DFT results

At the RPA@r2SCAN level, TiTa2W (C2) (remark: doubtful: it includes the strain energy of another functional's geometry) shows an enthalpy of mixing ΔH_mix from the Immm end members TiW3 and TiTa3 of -35.53 meV atom⁻¹.